DFT results

Within AM05, Sr2AuCu (space group Fm-3m) is found to have a DOS within ~0.2 eV of EF of 0.748 states/eV per atom, a mean Fermi velocity ⟨vF⟩ of 5.732 10⁵ m/s, a shear modulus (VRH average) of 18.98 GPa, a Young's modulus (Voigt–Reuss–Hill average) of 48.60 GPa, an elastic stiffness constant C11 of 60.50 GPa and an elastic stiffness constant C12 of 25.12 GPa.